Lu2Sn2O7 [Imma, No. 74] | HSE | cell volume per atom: 12.5 Å^3/atom
CaLaO2 [R-3m, No. 166] | r²SCAN | shear elastic modulus: 69 GPa | Young's modulus E: 174 GPa
NaMgCl3 [Pnma, No. 62], temperature: 300 | Boltzmann equation in PET-MAD, on a structure that the potential relaxed and DFT didn't | wave-like tunneling fraction of κ_L at 300 K from the Boltzmann transport equation with a machine learning potential: 32.00 % | 4ph share of the total scattering rate of heat-carrying phonons at 300 K (phonon BTE with an ML potential): 17.0 % | MFP below which phonons contribute 50% of κ_lat at 300 K (ML potential, BTE): 7.6 nm | BTE-calculated a-axis lattice thermal conductivity κ_L at T = 300 K using a machine learning potential (MLP): 1.23 W/m-K | lattice thermal conductivity along the b axis at 300 K from the Boltzmann transport equation with a machine-learning potential: 1.40 W/m-K | lattice thermal conductivity κ_L in the c direction at 300 K from the phonon BTE with a machine learning interatomic potential: 1.29 W/m-K
Na3Li3Lu4O9 [Cm] | HSE | cell volume per atom: 12.9 Å^3/atom
Pt2GeO6 [Pnnm] | HSE | computed bandgap energy: 2.33 eV
Cs2SbAs [P212121] | r2SCAN+rVV10 | magnetic moment per atom: 0.00 μB/atom
SrZrTeO6 [P312, No. 149] | HSE | computed lowest direct bandgap: 4.72 eV | theoretical density: 5.00 g/cm3 | formation energy with respect to competing phases: 15 meV atom⁻¹
PdSn [Pnma] | r²SCAN | ρ_ph(300 K) along the best-conducting direction (r2SCAN): 10.37 micro-ohm cm | maximum-to-minimum directional resistivity ratio from the r²SCAN functional: 1.29 | phonon-limited resistivity at 77 K from the Ziman formula (r2SCAN): 2.38 micro-ohm cm | r2SCAN relative temperature coefficient of the electron-phonon resistivity, d(ln ρ)/dT, at 300 K: 0.347 % per K | τ_Drude (300 K, r2SCAN): 14.9 fs | plasma energy ħω_p (r2SCAN): 5.25 eV
InGa2Al2Sb5 [C2, No. 5], carriers: holes | PBEsol, with HSE06's band energies | μ_h (best axis, full matrix elements): 740 cm²/(V s) | weighted mobility of holes: 210 cm²/(V s) | hole momentum relaxation time: 130 fs | absolute value of the Seebeck coefficient S at p = 10¹⁸ cm⁻³ (p-type, same model): 360 μV/K | acoustic-phonon contribution to the hole resistivity, to the nearest 5%: 25 % | m*_DOS,h (HSE06 bands): 0.45 mₑ
LaTa3O9 [Pmmm, No. 47] | r²SCAN | magnetic moment per atom: 0.00 μB/atom
C49 TiSi2 [Cmcm], (021) surface | r2SCAN+rVV10 | work function: 4.89 eV; vs observed: TiSi2 (Fddd): work function 3.95 eV
PbSnSe2 [P2_1/c, No. 14], (0 1 0) surface | r2SCAN+rVV10 | surface energy: 0.28 J m-2